DFT results

Zr5Ni2Ag intermetallic in P-4m2 by GAM => average DOS within approximately ±0.2 eV of the Fermi level 1.067 states/eV per atom
NbAl3 in Pm-3m by GGA-PBEsol => average DOS within approximately ±0.2 eV of the Fermi level 0.551 states/eV per atom, average Fermi velocity 5.304 10⁵ m/s